Calculated properties

formula, space group, system, method, remark, result, observed
tetragonal Sc2GeO2, I4/mmm, -, PBEsol, -, power reflection coefficient at 589 nm 13.19 %; optical constant n at 589 nm 1.677; optical constant k at λ = 589 nm 0.748; optical constant n at 193 nm 1.417; optical constant k at λ = 193 nm 1.120, -
tetragonal ZnTi4Ge7, I-4m2, "Ge-site Si (SiGe) (site 3 of 5), 7.14% Si substitution", PBEsol, -, DOS near EF (about ±0.4 eV) 0.388 states/eV per atom, -
hexagonal NiCa6Sb2, P-62m, "Sb-site Pb (PbSb), 1 of 12 replaced", PBEsol, -, DOS near EF (about ±0.4 eV) 0.619 states/eV per atom, -
monoclinic V2MgO6, C2/c, "(001)-oriented surface, film thickness 10.8 Å", r2SCAN+rVV10, -, ionisation energy 8.56 eV, -
hexagonal Mn6ScGe6, P6/mmm, "Ge-site As (AsGe) (site 3 of 3), 1 of 18 replaced", r²SCAN, -, unit-cell parameter a 5.102 Å; lattice constant c 8.134 Å; ⟨d⟩ from the doped site to its 8 NNs 2.654 Å; ΔV/V (per-atom volumes) 0.069 %, -
triclinic Ir3Na3Cs6O2Cl16, P1, intermediate pair configuration, LC-ωPBE, -, calculated largest eigenvalue gap in the neighborhood of the Fermi level 7.954 eV; calculated occupied-unoccupied gap 7.954 eV; total magnetic moment per cell 2 μB; largest on-site spin moment 0.572 μB, -
Mg3N2, Ia-3, "Ni substituting for Mg, 1 in 24", HSE06, -, unit-cell parameter a 9.900 Å; ⟨d⟩ from the doped site to its 4 NNs 2.124 Å; ΔV/V (per-atom volumes) -0.568 %, -
orthorhombic InAuPt2La3Mg2, Amm2, "neutral La interstitial (La_i), 36-site supercell, all Δμ = 0 relative to the elemental phases", r2SCAN+SOC, doubtful: it includes the strain energy of another functional's geometry, E_f 2.97 eV, -
Y5Pd4Ga, P4/mmm, "(110) surface, 9.8 Å film", HSE06, -, DOS near EF (about ±0.2 eV) 0.473 states/eV per atom, -
monoclinic NbAlSrO5, C2/c, "Al-site Zn (ZnAl), 1 of 4 replaced", HSE06, -, calculated largest eigenvalue gap in the neighborhood of the Fermi level 3.224 eV; calculated occupied-unoccupied gap 0.855 eV; total magnetic moment per cell 1 μB; largest on-site spin moment 0.385 μB, -
tetragonal Al2GaInP4, P-4m2, "neutral Al vacancy (VAl) (site 1 of 3), 32-site supercell, all Δμ = 0 relative to the elemental phases", r²SCAN, -, E_f 5.44 eV, -
tetragonal AlZn2AgSe4, I-42m, "Al-site Ga (GaAl), 1 of 5 replaced", PBEsol, -, energy of substitution 0.64 eV, -
Ti2Al5, C2/m, -, HSE06, -, DOS near EF (about ±0.2 eV) 0.417 states/eV per atom, -
willemite (Zn2SiO4), -, "Zn-site Sb (SbZn) (site 2 of 2), 1 of 12 replaced", HSE06, -, calculated largest eigenvalue gap in the neighborhood of the Fermi level 2.395 eV; calculated occupied-unoccupied gap 1.550 eV; total magnetic moment per cell 1 μB, "undoped Zn2SiO4 (willemite, R-3): band gap 5.4 eV"
monoclinic TaTiO4, P2/c, "(001)-oriented surface, film thickness 5.0 Å", optB88-vdW, -, calculated E_gap 0.00 eV, -
trigonal Al2GaBP4, P3m1, "(11-20)-oriented surface, film thickness 9.2 Å", HSE06, -, electron affinity (EA) 3.72 eV, -